Computed values

crystal; functional; electron injection barrier [eV]
Ir(111) on K-ended KMgF3(001) (cubic perovskite structure); r²SCAN+rVV10 with HSE06 band edges; 6.12